{"formula": "Rh2NbZr2", "sg": "#71", "xc": "HISS", "remark": "without LO-TO splitting", "ω_max(Γ) [cm⁻¹]": 248}
{"formula": "RhRuZr6", "sg": "#139", "xc": "r²SCAN", "mean density of states in a window of roughly ±0.2 eV centred on E_F [states/eV per atom]": 0.927, "Hill shear modulus [GPa]": 49.56, "isotropic Young's modulus in the Voigt–Reuss–Hill (VRH) scheme [GPa]": 131.0, "elastic tensor component C11 [GPa]": 185.9, "elastic tensor component C12 [GPa]": 108.4, "elastic tensor component C13 [GPa]": 88.31}
{"formula": "Fe5Ti", "sg": "#216", "xc": "GGA-PBEsol", "remark": "without LO-TO splitting", "ω_max(Γ) [cm⁻¹]": 455}
{"formula": "FrKNaP", "sg": "P-3m1", "xc": "r2SCAN+D3(BJ)+SOC", "remark": "doubtful: it relaxed to a cell whose proportions differ from the given one's by over 8%", "electron band mass [m_0]": 0.15}
{"formula": "Sn3S3Se2Te", "sg": "#156", "case": "under biaxial strain of -1.6% in the (0001) plane", "xc": "r2SCAN+rVV10", "remark": "doubtful: the average over energy may be far from the value at the Fermi level itself, and can even change the other way", "mean density of states in a window of roughly ±0.2 eV centred on E_F [states/eV per atom]": 0.138}
{"formula": "BiCu3O4", "sg": "#194", "xc": "rev-vdW-DF2", "remark": "doubtful", "net spin moment [μ_B/atom]": 0.20}
{"formula": "C11H20N2O3", "sg": "#1", "case": "at 4 GPa", "xc": "rMS-RPBEl", "remark": "doubtful", "hole effective mass (harmonic mean over directions) [m_0]": 3.755}
{"formula": "GaFeV", "sg": "#107", "xc": "r²SCAN", "ΔH_f [eV per atom]": -0.05}
{"formula": "Al2Ti6O", "sg": "#164", "case": "at 3 GPa", "xc": "r²SCAN", "reflectivity at 589 nm [%]": 54.52, "refractive index at 589 nm": 3.182, "extinction coefficient κ (λ = 589 nm)": 3.240, "refractive index at 193 nm": 1.470, "extinction coefficient κ (λ = 193 nm)": 1.806}
{"formula": "Ta2RuPt", "sg": "Cmmm", "case": "-1.6% uniaxial strain along [001]", "xc": "r²SCAN", "average volume per atom [Å³ per atom]": 16.0}
{"formula": "Ni3Pt2B2", "sg": "#12", "xc": "GGA-PBEsol", "reflectivity at 589 nm [%]": 59.50, "refractive index at 589 nm": 2.528, "extinction coefficient κ (λ = 589 nm)": 3.538, "refractive index at 193 nm": 1.927, "extinction coefficient κ (λ = 193 nm)": 1.678}
{"formula": "Al2Ca2S5", "sg": "#164", "case": "lattice parameters set to Ca2Al2Se5 values", "xc": "MN12-SX", "computed bandgap energy [eV]": 2.55}
{"formula": "Ga4Ge4Te3S", "sg": "Pm", "xc": "PET-OMat-S+D3(BJ) (machine-learned potential)", "average volume per atom [Å³ per atom]": 26.4}
{"formula": "Hf3ZrPd4Ge4", "sg": "Pm", "xc": "GGA-PBEsol", "average volume per atom [Å³ per atom]": 16.5}
{"formula": "Sn2Pb2Se3Te", "sg": "#99", "xc": "B1WC", "computed bandgap energy [eV]": 0.88}
{"formula": "Pd2La3Ge4", "sg": "#12", "xc": "MACE-MPA-0 (machine-learned potential)", "average volume per atom [Å³ per atom]": 23.8}